Calculated properties

formula  symmetry  functional  calculated band gap [eV]
Cu₃Ni₂  P-3m1  hybrid DFT (HSE06)  0.00
Al₂SeTe  P-6m2  optPBE-vdW  1.10